Calculated properties

PBEsol+D3 run on ZnAlAsO (Pca21) finished: electron effective mass m* = 0.11 mₑ
DFT-LDA run on monoclinic ordered Mg0.75Hg0.25Te (#6) finished: electron effective mass m* = 0.11 mₑ
N12 run on rhombohedral Cs2RbMg3H9 (#166) finished: electron effective mass m* = 0.40 mₑ
DFT (PBEsol) run on orthorhombic FrK3Br4 (#65) finished: electron effective mass m* = 0.36 mₑ